Simulation summary

diamond cubic Si (Fd-3m), Se on Si's site next to Te on Si's site, charge +1, spin 1/2, about C3v symmetry, nucleus: Si with 4 Si at 2.35 to 2.36 Å, 3.68 Å from the atom with the most spin, mean of 6 alike; PBEsol on HSE06 geometries (remark: probably depends on the cell's size; sensitive to the k-mesh); net spin within the atom's Voronoi cell 0.011 electrons
HfO2 (Pca21), Al on Hf's site next to Al on Hf's site, charge -1, spin 1/2, about C1 symmetry, nucleus: Hf with 7 O at 2.05 to 2.31 Å, 3.56 Å from the atom with the most spin; PBEsol on HSE06 geometries (remark: this charge is never the stable one; the electron may be partly the host's own); net spin within the atom's Voronoi cell 0.002 electrons
germanium (Ge), substitutional Ru atom, at the measured lattice, charge -1, spin 1/2, about C3v symmetry, nucleus: Ge with 4 Ge at 2.45 Å, 6.23 Å from the atom with the most spin, mean of 3 alike; r²SCAN on HSE06 geometries (remark: sensitive to the k-mesh); net spin within the atom's Voronoi cell 0.024 electrons
magnesia (MgO), Li–Sc complex (Li_Mg–Sc_Mg), charge +1, spin 1/2, about Cs symmetry, nucleus: Sc with 6 O at 2.06 to 2.13 Å, part of the defect, 3.6 Å from the atom with the most spin; DD-PBE0 on HSE06 geometries (remark: HSE06, which gave the structure, may spread the hole too far); net spin within the atom's Voronoi cell -0.001 electrons